SrPtSi3 in I4mm by r²SCAN => plasma frequency ω_p 4.8 eV, rms Fermi velocity 0.74 ×10⁶ m/s, logarithmic moment ω_ln of the Eliashberg function 22 meV, root-mean-square phonon energy ħω_2 weighted by electron–phonon coupling 27 meV, product λ⟨ω²⟩ of electron-phonon coupling strength and mean-square phonon energy 370 meV², phonon energy ħω where cumulative λ(ω) reaches λ/2 24 meV
C12H8FeN10 in C2/m, No. 12 by r2SCAN + spin-orbit coupling => intrinsic Seebeck coefficient at 900 K with DOS scattering 733 uV/K